Computed values

## Nb<sub>2</sub>W<sub>2</sub>CN<sub>3</sub> (Pm, #6)
r2SCAN+D3(BJ)-ATM results
calculated band gap: 0.00 eV